Simulation summary

The 193Ir Mössbauer resonance in Sr6RhIr in No. 12 was studied in r²SCAN+rVV10, where its Ir quadrupole splitting equals 0.43 mm/s, its EFG Vzz (Ir) equals 2.71 ×10²¹ V/m² and its electric field gradient asymmetry η at the iridium nucleus equals 0.45.
Within r²SCAN, the 193Ir Mössbauer resonance in MgIr4Sn6 in No. 121 is found to have an Ir quadrupole splitting of 0.66 mm/s, an EFG Vzz (Ir) of 4.15 ×10²¹ V/m² and an electric field gradient asymmetry η at the iridium nucleus of 0.43.
Within r²SCAN, the 197Au Mössbauer resonance in Ca5AuPb4 in No. 123 is found to have an Au quadrupole splitting of 1.09 mm/s, an EFG Vzz (Au) of 10.3 ×10²¹ V/m² and an electric field gradient asymmetry η at the gold nucleus of 0.00.
Within r²SCAN+rVV10, the 197Au Mössbauer spectrum of Cs3NaAu2As2 in Pm is found to have an Au quadrupole splitting of -5.53 mm/s, an EFG Vzz (Au) of -52.0 ×10²¹ V/m² and an electric field gradient asymmetry η at the gold nucleus of 0.12.
Within r²SCAN+rVV10, the 197Au Mössbauer resonance in CsRb3Au6S5 in No. 157 is found to have an Au quadrupole splitting of -5.47 mm/s, an EFG Vzz (Au) of -51.5 ×10²¹ V/m² and an electric field gradient asymmetry η at the gold nucleus of 0.08.
The 197Au Mössbauer resonance in Fr2AgAuCl6 in No. 139 was studied in r²SCAN+rVV10, where its Au quadrupole splitting equals -0.42 mm/s, its EFG Vzz (Au) equals -3.96 ×10²¹ V/m² and its electric field gradient asymmetry η at the gold nucleus equals 0.00.
Within r²SCAN, the 193Ir Mössbauer spectrum of Co4NiIr4 in I4/mmm is found to have an Ir quadrupole splitting of -1.00 mm/s, an EFG Vzz (Ir) of -6.42 ×10²¹ V/m² and an electric field gradient asymmetry η at the iridium nucleus of 0.23.
The 193Ir Mössbauer resonance in Ba2IrGa3 in No. 194 was studied in r²SCAN, where its Ir quadrupole splitting equals -2.34 mm/s, its EFG Vzz (Ir) equals -15.2 ×10²¹ V/m² and its electric field gradient asymmetry η at the iridium nucleus equals 0.00.